Formula	Case	Functional	Remark	ΔEB(O 1s) with respect to the pristine-film O average [eV]
low-density amorphous InGaZnO4 (4.75 g/cm³)	O atom (neighbours Zn at 1.87 Å (which has 4 O), In at 2.04 Å (5 O), In at 2.10 Å (4 O); 2.84 Å from the defect) at interstitial H (charge -1; as H on metal; nearest metals In at 1.7 Å, Ga at 2.8 Å, Ga at 3.5 Å and Zn at 3.7 Å)	HSE06 ΔSCF on r2SCAN geometries	not checked against measurements; a learned potential made the glass; usually not the lowest form at this charge; without the cell's charged background, about 0.2 eV higher per unit of positive charge	-1.02